DFT results

Calculations on orthorhombic Sr2MgSnO5 (space group Cmc21) with r2SCAN meta-GGA yield a formation energy of -2.61 eV/atom.